Computed values

ZnBeS2, thin (010)-oriented layer, t_film ≈ 12 Å, surface ∥ parent {10-10}_hex / r²SCAN / calculated minimum direct band gap 3.717 eV
RbK2TeH (P4/mmm) / PBEsol / C13 5.09 GPa / C33 36.71 GPa / C44 9.10 GPa / Poisson's ratio (Voigt–Reuss–Hill average) 0.205
tetragonal RhIr2 (100) surface (I4/mmm), t_film = 6.7 Å / PBEsol / work function Φ 4.8 eV
trigonal Al2LaC2 (P-3m1), neutral V_C, 30-atom supercell, referenced to the pure elements / PBEsol / formation energy E_f 1.6 eV
cubic Ni2As (111) surface (Fm-3m), t_film = 6.2 Å / PBEsol / calculated band-gap energy 0.0 eV
MgSc2MnO6 (R-3) / PBEsol+DMFT / calculated band-gap energy 2.0 eV
ZrPdSb2, thin (100)-oriented layer, thickness ≈ 8 Å, indices referred to the ordered cell, Bi substituted for the outermost Sb / HSE06 / calculated band-gap energy 0.0 eV
trigonal Au2NiSb6 (11-20) surface (P-31m), t_film = 10.2 Å / r²SCAN / calculated band-gap energy 0.0 eV